a-InGaZnO (In:Ga:Zn = 10:1:1), O atom (of a hydroxyl; neighbours In at 2.16 Å (which has 6 O), In at 2.22 Å (5 O), In at 2.46 Å (6 O); H at 0.970 Å; 0.97 Å from the defect) at interstitial H (charge +1; as a hydroxyl; nearest metals In at 2.5 Å, In at 2.6 Å, In at 2.6 Å, In at 2.8 Å and In at 3.1 Å) by LAK on r2SCAN geometries (remark: such values missed their lab check; a learned potential made the glass; includes a lasting rearrangement of the glass) -> quadrupole coupling C_Q of ¹⁷O -6.11 MHz, field-gradient asymmetry η 0.23
amorphous In-Ga-Zn oxide (In:Ga:Zn = 1:4:1), O atom (bonded to 2 Ga and 1 Zn; 2.65 Å from the defect) at an O vacancy holding one H (charge -1; as H on metal; the missing O was bonded to 1 In, 2 Ga and 1 Zn; nearest metals Ga at 1.7 Å, Zn at 2.1 Å, In at 2.3 Å, Ga at 2.6 Å and Ga at 3.4 Å) by LAK on r2SCAN geometries (remark: such values missed their lab check; a learned potential made the glass; metals trap two of the electrons, and in HSE06 such forms are almost never as stable as charge +1; includes a lasting rearrangement of the glass) -> quadrupole coupling C_Q of ¹⁷O 4.44 MHz
a-In-Ga-O (cation ratio In:Ga = 1:2), O atom (of a hydroxyl; neighbours Ga at 1.86 Å (which has 4 O), In at 2.26 Å (5 O); H at 0.986 Å; 0.99 Å from the defect) at interstitial H (charge -1; as a hydroxyl; nearest metals Ga at 2.4 Å, In at 2.7 Å, Ga at 2.8 Å, Ga at 3.1 Å and Ga at 3.2 Å) by HSE06 on r2SCAN geometries (remark: such values missed their lab check; a learned potential made the glass; metals trap two of the electrons, and in HSE06 such forms are almost never as stable as charge +1; includes a lasting rearrangement of the glass) -> quadrupole coupling C_Q of ¹⁷O 6.73 MHz, field-gradient asymmetry η 0.67
a-In-Ga-O (cation ratio In:Ga = 1:5), O atom (bonded to 4 Ga; to 3 Ga without the defect; 3.79 Å from the defect) at interstitial H (charge -1; as a hydroxyl; nearest metals Ga at 2.5 Å, In at 2.7 Å, Ga at 2.7 Å, Ga at 2.9 Å and Ga at 2.9 Å) by HSE06 on r2SCAN geometries (remark: such values missed their lab check; a learned potential made the glass; metals trap two of the electrons, and in HSE06 such forms are almost never as stable as charge +1) -> quadrupole coupling C_Q of ¹⁷O 3.96 MHz
a-Ga-Zn-O (cation ratio Ga:Zn = 1:5), O atom (bonded to 1 Ga and 3 Zn at 1.85 to 2.09 Å), defect-free, quenched sample 5 by r2SCAN with semicore states (remark: such values missed their lab check; a learned potential made the glass; the sign means little, as η is near 1) -> quadrupole coupling C_Q of ¹⁷O 2.79 MHz
a-In-Ga-O (cation ratio In:Ga = 2:1), O atom (bonded to 4 In at 2.11 to 2.37 Å), defect-free, quenched sample 8 by r2SCAN with semicore states (remark: such values missed their lab check; a learned potential made the glass) -> quadrupole coupling C_Q of ¹⁷O 1.91 MHz
a-In-Zn-O (cation ratio In:Zn = 5:1), O atom (bonded to 4 In; 3.60 Å from the defect) at an O vacancy with one H 2.8 Å away (charge -1; as H on metal; the missing O was bonded to 3 In; the metals nearest to the vacant site are In at 1.5 Å, In at 1.9 Å, In at 2.3 Å, In at 2.8 Å and In at 3.4 Å) by DFT (r2SCAN) (remark: such values missed their lab check; a learned potential made the glass; metals trap two of the electrons, and in HSE06 such forms are almost never as stable as charge +1) -> quadrupole coupling C_Q of ¹⁷O -2.39 MHz, field-gradient asymmetry η 0.68
a-Ga-Zn-O (cation ratio Ga:Zn = 2:1), O atom (bonded to 2 Ga and 1 Zn; 2.95 Å from the defect) at an O vacancy holding one H (charge +1; as H on metal; the missing O was bonded to 2 Ga and 2 Zn; nearest metals Zn at 1.9 Å, Ga at 1.9 Å, Zn at 2.4 Å, Ga at 2.4 Å and Zn at 3.4 Å) by LAK on r2SCAN geometries (remark: such values missed their lab check; a learned potential made the glass) -> quadrupole coupling C_Q of ¹⁷O -4.98 MHz